Calculated properties

Compound & Symmetry & System & Theory & Result \\
\hline
W3Al4 & I4/mmm & - & TM & density of states N(E) averaged over approximately EF ± 0.2 eV 0.654 states/eV per atom \\
Ti2AgAl3 & Cmmm & +1.5% equibiaxial strain in (010) & AM05 & density of states N(E) averaged over approximately EF ± 0.2 eV 0.525 states/eV per atom \\
SrCuNiZn2 & Cmcm & - & DFT (LDA) & density of states N(E) averaged over approximately EF ± 0.2 eV 0.488 states/eV per atom \\
La2Rh3Ge & R-3m & -3% equibiaxial strain in (0001) & vdW-DF3-opt2 & density of states N(E) averaged over approximately EF ± 0.2 eV 0.584 states/eV per atom; strain energy 23.57 meV/atom; average of the two in-plane principal stresses (tension taken as positive) -6.811 GPa \\
HfTiSe2Te2 & P3m1 & +2% biaxial strain in the (0001) plane & rVV10 & density of states N(E) averaged over approximately EF ± 0.2 eV 0.365 states/eV per atom; strain energy 5.761 meV/atom; average of the two in-plane principal stresses (tension taken as positive) 1.748 GPa \\
CaSc2AlO & P4/mmm & - & DFT-PBEsol & density of states N(E) averaged over approximately EF ± 0.2 eV 0.495 states/eV per atom; GH 63.62 GPa; Young's modulus (Voigt–Reuss–Hill average) 153.9 GPa; elastic stiffness coefficient c11 167.4 GPa; elastic stiffness coefficient c12 72.39 GPa; elastic stiffness coefficient c13 37.01 GPa \\
YScIn & P4/nmm & - & vdW-DF-cx & density of states N(E) averaged over approximately EF ± 0.2 eV 1.443 states/eV per atom \\
TaHfSi & Fmmm & constrained to the TaNbSi lattice & HISS & density of states N(E) averaged over approximately EF ± 0.2 eV 0.391 states/eV per atom \\
CaZnGeH & P4/nmm & - & rev-vdW-DF2 & density of states N(E) averaged over approximately EF ± 0.2 eV 0.282 states/eV per atom \\
titanium nitride (TiN) & P-6m2 & constrained to the MoN lattice & OFR2 & density of states N(E) averaged over approximately EF ± 0.2 eV 0.395 states/eV per atom; avg. Fermi velocity vF 3.013 10⁵ m/s; spin polarization P close to the Fermi level 29.52 %; highest spin magnetic moment among all atomic sites 0.632 Bohr magnetons \\
Ta3Pt4 & I4/mmm & - & optB86b-vdW & density of states N(E) averaged over approximately EF ± 0.2 eV 0.485 states/eV per atom \\
Ti3NbPd2 & P4/mmm & - & WC & density of states N(E) averaged over approximately EF ± 0.2 eV 1.229 states/eV per atom \\